MgCaSr6 (space group I4/mmm, no. 139) was studied in r²SCAN, where its main component V_zz of the EFG tensor at Ca equals -0.01 ×10²¹ V/m², its main component V_zz of the EFG tensor at Mg equals 0.94 ×10²¹ V/m², its η_Q(Mg) equals 0.00, its magnitude of the Mg quadrupole coupling constant equals 4.54 MHz and its highest pure quadrupole resonance frequency of magnesium equals 1.36 MHz. NbCoTlS3 (space group P2_1/m, no. 11) was studied in r²SCAN, where its main component V_zz of the EFG tensor at Tl equals 8.80 ×10²¹ V/m², its η_Q(Tl) equals 0.99, its main component V_zz of the EFG tensor at Co equals 3.80 ×10²¹ V/m², its η_Q(Co) equals 0.72, its magnitude of the Co quadrupole coupling constant equals 38.6 MHz and its highest pure quadrupole resonance frequency of cobalt equals 7.80 MHz. SnMgF4 (space group Cmc2_1, no. 36) was studied in r²SCAN, where its main component V_zz of the EFG tensor at Mg equals 1.86 ×10²¹ V/m², its η_Q(Mg) equals 0.18, its magnitude of the Mg quadrupole coupling constant equals 8.97 MHz, its highest pure quadrupole resonance frequency of magnesium equals 2.67 MHz, its main component V_zz of the EFG tensor at Sn equals -19.2 ×10²¹ V/m² and its η_Q(Sn) equals 0.12. Within r2SCAN+rVV10, Hg2SnCl6 (space group C2/c) is found to have a main component V_zz of the EFG tensor at Sn of -10.7 ×10²¹ V/m² and a η_Q(Sn) of 0.15. Within r²SCAN, Cs2MnRhH6 (space group P-3m1) is found to have a main component V_zz of the EFG tensor at Cs of 7.39 ×10²¹ V/m², a η_Q(Cs) of 0.13, a magnitude of the Cs quadrupole coupling constant of 0.613 MHz, a highest pure quadrupole resonance frequency of cesium of 0.131 MHz, a main component V_zz of the EFG tensor at Mn of -10.4 ×10²¹ V/m² and a η_Q(Mn) of 0.02. Within r²SCAN, In3PdMg4 (space group P4/mmm, no. 123) is found to have a main component V_zz of the EFG tensor at Pd of 3.77 ×10²¹ V/m², a η_Q(Pd) of 0.00, a magnitude of the Pd quadrupole coupling constant of 60.2 MHz and a highest pure quadrupole resonance frequency of palladium of 18.1 MHz. Within r2SCAN+rVV10, Cs3RbF (space group P21/c) is found to have a main component V_zz of the EFG tensor at Rb of -0.20 ×10²¹ V/m², a η_Q(Rb) of 0.99, a magnitude of the Rb quadrupole coupling constant of 0.633 MHz, a highest pure quadrupole resonance frequency of rubidium of 0.364 MHz, a main component V_zz of the EFG tensor at F of -0.19 ×10²¹ V/m² and a η_Q(F) of 0.88. Within r²SCAN, Ni3Mg2Ge (space group P6_3/mmc, no. 194) is found to have a main component V_zz of the EFG tensor at Mg of -0.95 ×10²¹ V/m², a η_Q(Mg) of 0.00, a magnitude of the Mg quadrupole coupling constant of 4.57 MHz, a highest pure quadrupole resonance frequency of magnesium of 1.37 MHz, a main component V_zz of the EFG tensor at Ni of -2.38 ×10²¹ V/m² and a η_Q(Ni) of 0.70. Co2NbYSb2 (space group Pmn2_1, no. 31) was studied in r²SCAN, where its main component V_zz of the EFG tensor at Y equals -2.19 ×10²¹ V/m², its η_Q(Y) equals 0.04, its main component V_zz of the EFG tensor at Nb equals 1.46 ×10²¹ V/m², its η_Q(Nb) equals 0.30, its magnitude of the Nb quadrupole coupling constant equals 11.3 MHz and its highest pure quadrupole resonance frequency of niobium equals 1.87 MHz. Within r2SCAN+rVV10, FeY3Te (space group P2_1/m, no. 11) is found to have a main component V_zz of the EFG tensor at Fe of 3.37 ×10²¹ V/m², a η_Q(Fe) of 0.54, a main component V_zz of the EFG tensor at Te of -7.77 ×10²¹ V/m² and a η_Q(Te) of 0.28. FeClF6 (space group P2_1, no. 4) was studied in r2SCAN+U+rVV10, where its main component V_zz of the EFG tensor at Fe equals -0.70 ×10²¹ V/m², its η_Q(Fe) equals 0.57, its main component V_zz of the EFG tensor at Cl equals -75.8 ×10²¹ V/m², its η_Q(Cl) equals 0.12, its magnitude of the Cl quadrupole coupling constant equals 150 MHz and its highest pure quadrupole resonance frequency of chlorine equals 75.0 MHz. Ga3Cu8Mg (space group P3m1, no. 156) was studied in r²SCAN, where its main component V_zz of the EFG tensor at Mg equals -0.36 ×10²¹ V/m², its η_Q(Mg) equals 0.00, its magnitude of the Mg quadrupole coupling constant equals 1.71 MHz and its highest pure quadrupole resonance frequency of magnesium equals 0.513 MHz. Cu2Y2Sr2O7 (space group Ima2, no. 46) was studied in r2SCAN+U, where its main component V_zz of the EFG tensor at Sr equals 1.51 ×10²¹ V/m², its η_Q(Sr) equals 0.86, its magnitude of the Sr quadrupole coupling constant equals 11.2 MHz, its highest pure quadrupole resonance frequency of strontium equals 1.74 MHz, its main component V_zz of the EFG tensor at Cu equals -10.3 ×10²¹ V/m² and its η_Q(Cu) equals 0.01. MgCuTl2Cl5 (space group Cmc2_1, no. 36) was studied in r2SCAN+rVV10, where its main component V_zz of the EFG tensor at Cu equals 6.93 ×10²¹ V/m², its η_Q(Cu) equals 0.25, its magnitude of the Cu quadrupole coupling constant equals 36.9 MHz, its highest pure quadrupole resonance frequency of copper equals 18.6 MHz, its main component V_zz of the EFG tensor at Mg equals 0.54 ×10²¹ V/m² and its η_Q(Mg) equals 0.65. Within r2SCAN+U, KCdPuCl6 (space group P-31c) is found to have a main component V_zz of the EFG tensor at K of -0.22 ×10²¹ V/m², a η_Q(K) of 0.43, a magnitude of the K quadrupole coupling constant of 0.324 MHz, a highest pure quadrupole resonance frequency of potassium of 0.167 MHz, a main component V_zz of the EFG tensor at Cd of -0.30 ×10²¹ V/m² and a η_Q(Cd) of 0.60. Within r²SCAN, Sr2Pt3InSn4 (space group P-4m2) is found to have a main component V_zz of the EFG tensor at Sr of 2.69 ×10²¹ V/m², a η_Q(Sr) of 0.51, a magnitude of the Sr quadrupole coupling constant of 19.9 MHz, a highest pure quadrupole resonance frequency of strontium of 3.24 MHz, a main component V_zz of the EFG tensor at In of -9.35 ×10²¹ V/m² and a η_Q(In) of 0.00. BaMgF4 (barium magnesium fluoride) (space group Cmc2_1, no. 36) was studied in r²SCAN, where its main component V_zz of the EFG tensor at Ba equals 13.2 ×10²¹ V/m², its η_Q(Ba) equals 0.21, its magnitude of the Ba quadrupole coupling constant equals 75.2 MHz, its highest pure quadrupole resonance frequency of barium equals 37.9 MHz, its main component V_zz of the EFG tensor at Mg equals 1.20 ×10²¹ V/m² and its η_Q(Mg) equals 0.46. Within r²SCAN, Pt2RhBa6 (space group Pnnm, no. 58) is found to have a main component V_zz of the EFG tensor at Rh of 2.04 ×10²¹ V/m² and a η_Q(Rh) of 0.05. Within r2SCAN+rVV10, C3H4BrCdN3S (space group P21/c) is found to have a main component V_zz of the EFG tensor at Br of 25.1 ×10²¹ V/m², a η_Q(Br) of 0.10, a magnitude of the Br quadrupole coupling constant of 187 MHz and a highest pure quadrupole resonance frequency of bromine of 93.9 MHz. Within r²SCAN, Y2ZrInC (space group P4/mmm) is found to have a main component V_zz of the EFG tensor at Y of -19.3 ×10²¹ V/m², a η_Q(Y) of 0.16, a main component V_zz of the EFG tensor at Zr of -29.5 ×10²¹ V/m², a η_Q(Zr) of 0.00, a magnitude of the Zr quadrupole coupling constant of 126 MHz and a highest pure quadrupole resonance frequency of zirconium of 37.7 MHz. Within r2SCAN+rVV10, Bi2Ca4S (space group I4_1/acd, no. 142) is found to have a main component V_zz of the EFG tensor at Bi of -25.7 ×10²¹ V/m², a η_Q(Bi) of 0.67, a magnitude of the Bi quadrupole coupling constant of 262 MHz, a highest pure quadrupole resonance frequency of bismuth of 42.0 MHz, a main component V_zz of the EFG tensor at S of 4.11 ×10²¹ V/m² and a η_Q(S) of 0.00. Within r2SCAN+U, MnZnF4 (space group P2_1/c, no. 14) is found to have a main component V_zz of the EFG tensor at Zn of 1.83 ×10²¹ V/m², a η_Q(Zn) of 0.34, a magnitude of the Zn quadrupole coupling constant of 5.41 MHz, a highest pure quadrupole resonance frequency of zinc of 1.59 MHz, a main component V_zz of the EFG tensor at Mn of 3.24 ×10²¹ V/m² and a η_Q(Mn) of 0.08. Ni2GeB2O6 (space group R-3, no. 148) was studied in r2SCAN+U+rVV10, where its main component V_zz of the EFG tensor at Ni equals 0.92 ×10²¹ V/m², its η_Q(Ni) equals 0.01, its magnitude of the Ni quadrupole coupling constant equals 3.60 MHz, its highest pure quadrupole resonance frequency of nickel equals 1.80 MHz, its main component V_zz of the EFG tensor at Ge equals -2.88 ×10²¹ V/m² and its η_Q(Ge) equals 0.00. Within r²SCAN, Rh5Zr2Si (space group Pbam, no. 55) is found to have a main component V_zz of the EFG tensor at Zr of 1.70 ×10²¹ V/m², a η_Q(Zr) of 0.58, a magnitude of the Zr quadrupole coupling constant of 7.24 MHz, a highest pure quadrupole resonance frequency of zirconium of 2.05 MHz, a main component V_zz of the EFG tensor at Si of 2.64 ×10²¹ V/m² and a η_Q(Si) of 0.71. Within r²SCAN, GaAg4Ca5 (space group P4/mmm, no. 123) is found to have a main component V_zz of the EFG tensor at Ga of -4.61 ×10²¹ V/m², a η_Q(Ga) of 0.00, a magnitude of the Ga quadrupole coupling constant of 19.1 MHz and a highest pure quadrupole resonance frequency of gallium of 9.53 MHz. Within r²SCAN, La2RhCuGe2 (space group P-6m2) is found to have a main component V_zz of the EFG tensor at La of -7.76 ×10²¹ V/m², a η_Q(La) of 0.00, a magnitude of the La quadrupole coupling constant of 38.7 MHz, a highest pure quadrupole resonance frequency of lanthanum of 8.29 MHz, a main component V_zz of the EFG tensor at Rh of 8.79 ×10²¹ V/m² and a η_Q(Rh) of 0.00. Cu3CeRb2F12 (space group R-3m, no. 166) was studied in r2SCAN+U, where its main component V_zz of the EFG tensor at Rb equals -1.07 ×10²¹ V/m², its η_Q(Rb) equals 0.14, its magnitude of the Rb quadrupole coupling constant equals 3.44 MHz, its highest pure quadrupole resonance frequency of rubidium equals 1.72 MHz, its main component V_zz of the EFG tensor at Cu equals -23.0 ×10²¹ V/m² and its η_Q(Cu) equals 0.13. Zn17ZrMg (space group R3m, no. 160) was studied in r²SCAN, where its main component V_zz of the EFG tensor at Mg equals 1.05 ×10²¹ V/m², its η_Q(Mg) equals 0.00, its magnitude of the Mg quadrupole coupling constant equals 5.04 MHz, its highest pure quadrupole resonance frequency of magnesium equals 1.51 MHz, its main component V_zz of the EFG tensor at Zr equals 1.65 ×10²¹ V/m² and its η_Q(Zr) equals 0.00. Ni2ScSi2 (space group P4/nmm, no. 129) was studied in r²SCAN, where its main component V_zz of the EFG tensor at Sc equals 1.81 ×10²¹ V/m², its η_Q(Sc) equals 0.00, its magnitude of the Sc quadrupole coupling constant equals 9.63 MHz and its highest pure quadrupole resonance frequency of scandium equals 2.06 MHz. Within r2SCAN+rVV10, GdFrGeS4 (space group P2_12_12_1, no. 19) is found to have a main component V_zz of the EFG tensor at Ge of -2.78 ×10²¹ V/m², a η_Q(Ge) of 0.81, a magnitude of the Ge quadrupole coupling constant of 13.2 MHz and a highest pure quadrupole resonance frequency of germanium of 2.07 MHz. K5CsO (space group C2/c, no. 15) was studied in r²SCAN, where its main component V_zz of the EFG tensor at Cs equals 12.7 ×10²¹ V/m², its η_Q(Cs) equals 0.31, its magnitude of the Cs quadrupole coupling constant equals 1.06 MHz, its highest pure quadrupole resonance frequency of cesium equals 0.224 MHz, its main component V_zz of the EFG tensor at O equals 1.04 ×10²¹ V/m² and its η_Q(O) equals 0.27. Ni2BiTe2 (space group P6_3/mmc, no. 194) was studied in r2SCAN+rVV10, where its main component V_zz of the EFG tensor at Bi equals 39.4 ×10²¹ V/m², its η_Q(Bi) equals 0.00, its magnitude of the Bi quadrupole coupling constant equals 402 MHz, its highest pure quadrupole resonance frequency of bismuth equals 67.0 MHz, its main component V_zz of the EFG tensor at Te equals 0.04 ×10²¹ V/m² and its η_Q(Te) equals 0.00.